Computed values

When PbLa₂S₄ (I-42d, No. 122) is calculated with HSE06, the calculated min. direct gap is 3.07 eV, the mass per unit volume is 6.02 g/cc and the E_compound − E_competing phases is 17 meV/atom.
We ran HSE06 on NaTiON (Pmmn) and found that its calculated min. direct gap is 1.49 eV.
When Li3HS (Pm-3m) is calculated with HSE06, the calculated min. direct gap is 5.69 eV.
We ran HSE06 on PbLa₃BiO₄(SO₄)S₂ (Cc, No. 9) and found that its calculated min. direct gap is 1.44 eV.
We ran HSE06 on half-Heusler LiCdSb and found that its calculated min. direct gap is 0.61 eV, its mass per unit volume is 5.49 g/cc and its E_compound − E_competing phases is 87 meV/atom.
When CsHS₂O₇ (P-1, No. 2) is calculated with HSE06, the calculated min. direct gap is 7.49 eV.
When α-glycine (aminoacetic acid) is calculated with r2SCAN+D4, the calculated min. direct gap is 5.54 eV.
We ran HSE06 on Li₂InGaO₄ (Pc, No. 7) and found that its calculated min. direct gap is 3.97 eV.
We ran r2SCAN+rVV10 on K₂MgSnI₆ (R3, No. 146) and found that its calculated min. direct gap is 3.40 eV.
We ran vdW-DF3-opt2 on CaGaCl₃ (R-3, No. 148) and found that its calculated min. direct gap is 3.57 eV.
We ran HSE06 on La₃AgSiS₇ (P6₃, No. 173) and found that its calculated min. direct gap is 2.93 eV.
We ran HSE06+D3 on potassium lutetium sulfide (R-3m, No. 166) and found that its calculated min. direct gap is 4.15 eV, its mass per unit volume is 4.88 g/cc and its E_compound − E_competing phases is -208 meV/atom.
When BaSbS₂F (Pmn2₁, No. 31) is calculated with HSE06, the calculated min. direct gap is 1.15 eV and the calculated SOC-corrected band gap is 1.09 eV.
When K₃Cu₃P₂ (R-3m, No. 166) is calculated with r2SCAN+rVV10, the calculated min. direct gap is 1.45 eV.
We ran HSE06 on Mg₂HfTiO₆ (R3, No. 146) and found that its calculated min. direct gap is 5.50 eV.
In the lab, LiCl (Fm-3m) shows a band gap of 9.4 eV (rock salt, mostly low-temperature values). When rock-salt lithium chloride is calculated with HSE06, the calculated min. direct gap is 7.90 eV.
When Mg₂P₂Se₆ (R-3, No. 148) is calculated with r2SCAN+rVV10, the calculated min. direct gap is 2.44 eV.
When AuScO₂ (R-3m, No. 166) is calculated with HSE06, the calculated min. direct gap is 2.95 eV.
When barium thorate (P4/mbm, No. 127) is calculated with HSE06, the calculated min. direct gap is 5.05 eV.
We ran HSE06 on GeNCl (Pca2₁, No. 29) and found that its calculated min. direct gap is 4.58 eV.
We ran HSE06 on NbS₂ICl (P-1, No. 2) and found that its calculated min. direct gap is 2.30 eV.
We ran HSE06 on Ba₂BiSbO₆ (R-3, No. 148) and found that its calculated min. direct gap is 3.98 eV.
We ran HSE06 on RaGe₂Br₆ (Cmmm, No. 65) and found that its calculated min. direct gap is 0.92 eV.
We ran HSE06 on KHgI (P4/nmm, No. 129) and found that its calculated min. direct gap is 4.25 eV, its mass per unit volume is 3.52 g/cc and its E_compound − E_competing phases is 129 meV/atom.
We ran HSE06 on Rb₂BiCl₃F₂ (P2₁/m, No. 11) and found that its calculated min. direct gap is 5.19 eV.
When SnBrF3 (P4/mmm) is calculated with HSE06, the calculated min. direct gap is 2.12 eV.
We ran HSE06 on LaAuO₃ (Pnma, No. 62) and found that its calculated min. direct gap is 2.70 eV.
We ran HSE06 on Li₅H₃(OH)₂ (I4/mmm, No. 139) and found that its calculated min. direct gap is 4.51 eV.
When SiB₃N₃H₄ (Pmn2₁, No. 31) is calculated with HSE06, the calculated min. direct gap is 5.72 eV.
We ran HSE06 on Na₂TiWO₆ (P-1, No. 2) and found that its calculated min. direct gap is 5.29 eV, its calculated SOC-corrected band gap is 5.20 eV, its mass per unit volume is 5.05 g/cc and its E_compound − E_competing phases is 17 meV/atom.
We ran r2SCAN+D4 on BiCuO₂ (P2₁/m, No. 11) and found that its calculated min. direct gap is 1.39 eV.
We ran HSE06 on PbPd(CO₃)₂ (P-1, No. 2) and found that its calculated min. direct gap is 3.78 eV.